Simulation summary

| compound | symmetry | theory | remark | ΔH_mix relative to TiRuAl₂ (F-43m) and TiFeAl₂ (F-43m) [meV/atom] |
|---|---|---|---|---|
| Ti4Fe3RuAl8 | P-43m | ωB97X | doubtful: it includes the strain energy of another functional's geometry | 2.288 |
| Ti4FeRu3Al8 | P-43m | HSE | - | 0.846 |